DFT results

## SrLaF5 (strontium lanthanum fluoride) in C2/c, no. 15
r2SCAN results
mean distance from La to its 8 nearest neighbours: 2.406 Å